First-principles data

monoclinic Pa2PBr2 [No. 12] by r²SCAN+rVV10 -> E_f -1.43 eV atom⁻¹
Mo3FeNiN [P213] by r2SCAN meta-GGA -> E_f -0.21 eV atom⁻¹
Tl2VCl5F [I4mm] by r²SCAN+U+rVV10 -> E_f -1.51 eV atom⁻¹
Na2Mn2S3 [C2/c] by r2SCAN meta-GGA -> E_f -1.25 eV atom⁻¹
orthorhombic CeRu2Al10 [No. 63] by r2SCAN meta-GGA -> E_f -0.56 eV atom⁻¹
cubic TaFe5 [No. 216] by r2SCAN meta-GGA -> E_f -0.04 eV atom⁻¹
triclinic Na2YCuF8 [No. 2] by r2SCAN meta-GGA -> E_f -3.00 eV atom⁻¹
triclinic MoOSeCl7 [No. 2] by r²SCAN+U+rVV10 -> E_f -0.85 eV atom⁻¹
orthorhombic Pt5Zn2Ge [No. 55] by r2SCAN meta-GGA -> E_f -0.50 eV atom⁻¹
La6AgN3 [P21/m] by r²SCAN+rVV10 -> E_f -0.93 eV atom⁻¹
monoclinic Ga3ZrCl7 [No. 8] by r²SCAN+rVV10 -> E_f -1.41 eV atom⁻¹
Y3ScTe6 [R-3] by r²SCAN+rVV10 -> E_f -1.54 eV atom⁻¹
orthorhombic ScFe2Al10 [No. 63] by r2SCAN meta-GGA -> E_f -0.27 eV atom⁻¹
orthorhombic Ag3Mo2O8 [No. 64] by r2SCAN meta-GGA -> E_f -1.35 eV atom⁻¹
Sr3Ce2UP6 [C2/m] by r²SCAN+rVV10 -> E_f -1.46 eV atom⁻¹
cubic Ta3MnAl2C [No. 227] by r2SCAN meta-GGA -> E_f -0.55 eV atom⁻¹
orthorhombic Ag3PtCl8 [No. 21] by r²SCAN+rVV10 -> E_f -0.66 eV atom⁻¹
monoclinic CaFeSi2 [No. 11] by r2SCAN meta-GGA -> E_f -0.40 eV atom⁻¹
tetragonal Y4ScS5 [No. 139] by r2SCAN meta-GGA -> E_f -2.21 eV atom⁻¹
cubic ScCoSb [No. 216] by r2SCAN meta-GGA -> E_f -0.62 eV atom⁻¹
hexagonal SrCu6Sb4 [No. 174] by r2SCAN meta-GGA -> E_f -0.10 eV atom⁻¹
orthorhombic FeNi2 [No. 62] by r2SCAN meta-GGA -> E_f -0.10 eV atom⁻¹
orthorhombic V6WRu [No. 38] by r2SCAN meta-GGA -> E_f -0.20 eV atom⁻¹
TiRuGa [I4mm] by r2SCAN meta-GGA -> E_f -0.59 eV atom⁻¹